Calculations on Cr2TiW2N5 [P-6m2] (P-6m2 order with 0% unlike pairs) with PET-OMat-S (machine-learned potential) yield an energy relative to the P3m1 order with 10% unlike pairs of 1.519 meV/atom.